{"formula": "Pd8As", "sg": "Cmmm", "xc": "GGA-PBE", "formation energy from the elements [eV per atom]": -0.17}
{"formula": "Au4I3Cl", "sg": "Pmm2", "xc": "DD-r²SCANH with spin-orbit coupling", "calculated electronic band gap [eV]": 2.21}
{"formula": "NdMgNi4", "sg": "F-43m", "xc": "GGA-PBE", "volume [Å³ per atom]": 14.9}
{"formula": "LiMn2O4", "sg": "I41/amd", "xc": "r²SCAN+U", "magnetic moment per atom [Bohr magnetons per atom]": 0.00}
{"formula": "CrMoAs2O6", "sg": "P-31c", "xc": "r²SCAN+rVV10", "magnetic moment per atom [Bohr magnetons per atom]": 0.00}
{"formula": "LiCaCo(OH)6", "sg": "P-31c", "xc": "r²SCAN+rVV10", "formation energy from the elements [eV per atom]": -1.56}
{"formula": "Li2NiFe2O5", "sg": "Cmcm", "xc": "r²SCAN+U", "density ρ [g cm⁻³]": 4.99, "decomposition energy (negative if stable) [meV/atom]": 44}
{"formula": "MgRuF6", "sg": "R-3", "xc": "r²SCAN", "volume [Å³ per atom]": 12.5}
{"formula": "AuSbF8", "sg": "P-1", "xc": "r²SCAN+D4", "density ρ [g cm⁻³]": 5.33, "decomposition energy (negative if stable) [meV/atom]": 27}
{"formula": "Cs3NiO2(O2)", "sg": "P-1", "xc": "r²SCAN+U", "calculated electronic band gap [eV]": 0.36}
{"formula": "PBr2Cl", "sg": "Pnma", "xc": "r²SCAN+D4", "volume [Å³ per atom]": 31.6}
{"formula": "GdZnGa", "sg": "P-6m2", "xc": "GGA-PBE", "magnetic moment per atom [Bohr magnetons per atom]": 2.46}
{"formula": "Mo2BrF5", "sg": "Cm", "xc": "r²SCAN+rVV10", "density ρ [g cm⁻³]": 4.50, "decomposition energy (negative if stable) [meV/atom]": 42, "atomisation energy per atom [eV per atom]": 4.50}
{"formula": "NaIO4", "sg": "P-1", "xc": "GGA-PBE", "incompressibility [GPa]": 6}
{"formula": "CsLuO2", "sg": "P63/mmc", "case": "gap: HSE06", "xc": "the Bethe-Salpeter equation (on r²SCAN's bands, from HSE06's gap)", "energy of the lowest optically active exciton (with E_g from HSE06) [eV]": 4.08}
{"formula": "Rb2CuInCl6", "sg": "Cmcm", "xc": "HSE", "calculated min. direct gap [eV]": 0.51}
{"formula": "Cs2LaBiTe4", "sg": "R-3m", "xc": "HSE06+D3", "magnetic moment per atom [Bohr magnetons per atom]": 0.00}
{"formula": "LaNiGe", "sg": "Pnma", "xc": "r²SCAN", "incompressibility [GPa]": 77}
{"formula": "TaN", "sg": "I41md", "case": "spin-restricted", "xc": "r²SCAN", "modulus of elasticity in shear [GPa]": 270, "modulus of elasticity [GPa]": 648, "measured": "TaN (hexagonal): Young's modulus 590 GPa"}
{"formula": "HgFe(SCN)4", "sg": "I-4", "xc": "r²SCAN", "volume [Å³ per atom]": 20.3}
{"formula": "FeRu2Be3", "sg": "P63/mmc", "xc": "r²SCAN", "calculated electronic band gap [eV]": 0.00}
{"formula": "ZrMnSiH", "sg": "P4/nmm", "xc": "GGA-PBE", "modulus of elasticity in shear [GPa]": 90, "modulus of elasticity [GPa]": 227}
{"formula": "Na4HgAs2", "sg": "Immm", "xc": "r²SCAN+rVV10", "density ρ [g cm⁻³]": 3.51, "decomposition energy (negative if stable) [meV/atom]": 121, "atomisation energy per atom [eV per atom]": 2.00}
{"formula": "Ca3Ir4Si4", "sg": "I-43m", "xc": "r²SCAN", "formation energy from the elements [eV per atom]": -0.97}